Computed values

DFT (PBEsol) gives Mg<sub>2</sub>ZnCdHf<sub>2</sub>O<sub>8</sub> (Imm2, #44) a static dielectric constant of 15.1.
DFT (r2SCAN) gives Mg<sub>4</sub>S<sub>2</sub>SeTe (Cm, #8) a static dielectric constant of 6.9.
r²SCAN+D3(BJ) predicts that Sc<sub>2</sub>Ga<sub>2</sub>AlN<sub>5</sub> (R3m, #160) has a static dielectric constant of 37.9.
DFT (PBEsol) predicts that CdZnSi<sub>2</sub>SbP<sub>3</sub> (P1, #1) (remark: doubtful) has a static dielectric constant of 14.9.
DFT (PBEsol) gives KBSiS<sub>4</sub> (I-4, #82) a static dielectric constant of 7.5.
DFT (PBEsol) predicts that ZrTi<sub>2</sub>Pt<sub>3</sub>Si<sub>3</sub> (P3m1, #156) (-2% biaxial strain in the (0001) plane) has a static dielectric constant of 22.0.
DFT (PBEsol) gives Rb<sub>2</sub>LiIrBr<sub>6</sub> (P-3m1, #164) (-1.2% biaxial strain in the (11-20) plane) a static dielectric constant of 8.3.
DFT (r2SCAN) predicts that YAl<sub>2</sub>Ga<sub>2</sub>N<sub>5</sub> (R3m, #160) has a static dielectric constant of 12.6.
DFT (PBEsol) predicts that NaAlSe<sub>2</sub> (P-3m1, #164) has a static dielectric constant of 12.9.
DFT (r2SCAN) gives SrIBr (Pnma, #62) a static dielectric constant of 11.0.
DFT (r2SCAN) predicts that MgAl4As4Se (R3m) has a static dielectric constant of 9.7.
DFT (PBEsol) gives ordered Ge<sub>0.2</sub>Si<sub>0.8</sub>C (Imm2, #44) (remark: doubtful) a static dielectric constant of 10.6.
DFT (PBEsol) gives CaAlGaTe<sub>4</sub> (Ama2, #40) (remark: doubtful) a static dielectric constant of 15.4.
DFT (r2SCAN) gives CsHS (P2<sub>1</sub>/m, #11) a static dielectric constant of 6.5.
DFT (r2SCAN) gives NaGaSe<sub>2</sub>O<sub>8</sub> (C2/m, #12) (on the lattice of AgGaSe2O8) a static dielectric constant of 8.3.
DFT (PBEsol) predicts that ZnAl<sub>2</sub>SiN<sub>4</sub> (I-42m, #121) has a static dielectric constant of 9.0.
DFT (r2SCAN) predicts that MgCd<sub>3</sub>S<sub>2</sub>Te<sub>2</sub> (Cm, #8) has a static dielectric constant of 9.5.
DFT (PBEsol) predicts that ordered Mg<sub>0.5</sub>Zn<sub>0.5</sub>Se (P3m1, #156) has a static dielectric constant of 8.8.
DFT (r2SCAN) gives Ba<sub>4</sub>Hf<sub>3</sub>ZrO<sub>12</sub> (P4/mmm, #123) a static dielectric constant of 42.7.
DFT (r2SCAN) gives YScCO (P6<sub>3</sub>mc, #186) a static dielectric constant of 21.0.
GAM gives ordered AlP<sub>0.5</sub>As<sub>0.5</sub> (P2<sub>1</sub>/m, #11) (remark: doubtful) a static dielectric constant of 12.4.
DFT (r2SCAN) gives InS (Pnnm, #58) (+1% biaxial strain in the (100) plane) a static dielectric constant of 14.3.
DFT (r2SCAN) gives InGa<sub>6</sub>P<sub>7</sub> (Imm2, #44) (+0.8% biaxial strain in the (001) plane) a static dielectric constant of 11.8.
DFT (r2SCAN) gives Bi<sub>6</sub>O<sub>8</sub>S (R-3, #148) a static dielectric constant of 32.6.